Computed values

Within r2SCAN on PBEsol geometries, randomly distributed Nb_Cu substitutional defects in cubic Cu (copper) (space group #225) (2.9 defects per 100 lattice sites) is found to have a rough proportion of the projected density of states (PDOS) at the Fermi energy due to copper of 85 % and a rough proportion of the projected density of states (PDOS) at the Fermi energy due to niobium of 15 %.